First-principles data

According to GGA-PBE, Mn2As (P4/nmm, #129) (magnetic moments reversed on every other (110) plane) (remark: doubtful: it includes the strain energy of another functional's geometry) has an energy relative to the ferromagnetic start of -53.79 meV per Mn atom. At the r²SCAN level, Na5MnO5 (C2/c) (spins alternating (001) planes) (remark: doubtful: it includes the strain energy of another functional's geometry) shows an energy relative to the ferromagnetic start of 0.61 meV per Mn atom. At the GGA-PBE level, NaMnF4 (P21/c, #14) (spin-unpolarized) shows an energy relative to the ferromagnetic start of 2043 meV per Mn atom. At the MS2 level, HfMn6Sn6 (P6/mmm) (spins alternating (10-11) planes) (remark: doubtful: it includes the strain energy of another functional's geometry) shows an energy relative to the ferromagnetic start of 167.6 meV per Mn atom. According to WC, ZnMnSeTe (R-3m, #166) (spin-unpolarized) (remark: doubtful: it includes the strain energy of another functional's geometry) has an energy relative to the ferromagnetic start of 870.0 meV per Mn atom. At the GGA-PBE level, K6MnSe4 (P63mc, #186) (spin-unpolarized) (remark: doubtful: it includes the strain energy of another functional's geometry) shows an energy relative to the ferromagnetic start of 3180 meV per Mn atom. At the LDA+U level, Sr2Mn2O5 (Pbam, #55) (magnetic moments reversed on every other (100) plane) (remark: doubtful: it includes the strain energy of another functional's geometry) shows an energy relative to the ferromagnetic start of 12.16 meV per Mn atom. According to WC, 2H-BaMnO3 (P63/mmc, #194) (spin-unpolarized) (remark: doubtful: it includes the strain energy of another functional's geometry) has an energy relative to the ferromagnetic start of 565.3 meV per Mn atom. According to AM05, Na2Mn2PAs (P4mm, #99) (magnetic moments reversed on every other (110) plane) (remark: doubtful: it includes the strain energy of another functional's geometry) has an energy relative to the ferromagnetic start of 88.80 meV per Mn atom. At the GGA-PBEsol level, MgPtMnO4 (Imma) (no spin) shows an energy relative to the ferromagnetic start of 585.4 meV per Mn atom. At the WC level, MgMn2Se4 (Fd-3m, #227) (spin-unpolarized) (remark: doubtful: it includes the strain energy of another functional's geometry) shows an energy relative to the ferromagnetic start of 691.0 meV per Mn atom. At the GGA-PBE level, BaSrMn2O6 (P-6m2, #187) (magnetic moments reversed on every other (0001) plane) (remark: doubtful: it includes the strain energy of another functional's geometry) shows an energy relative to the ferromagnetic start of -187.0 meV per Mn atom. According to GGA-PBEsol, MgMn6Sn6 (P6/mmm, #191) (spin-unpolarized) has an energy relative to the ferromagnetic start of 405.5 meV per Mn atom. At the GGA-PBEsol level, Mn2Al2PbSi (P4mm, #99) (spin-unpolarized) (remark: doubtful: it includes the strain energy of another functional's geometry) shows an energy relative to the ferromagnetic start of 166.6 meV per Mn atom. According to LDA, Mn2Ta2O7 (Fd-3m, #227) (spin-unpolarized) (remark: doubtful: it includes the strain energy of another functional's geometry) has an energy relative to the ferromagnetic start of 1988 meV per Mn atom. According to r²SCAN, MnPtAs (P-62m, #189) (spin-unpolarized) (remark: doubtful: it includes the strain energy of another functional's geometry) has an energy relative to the ferromagnetic start of 2226 meV per Mn atom.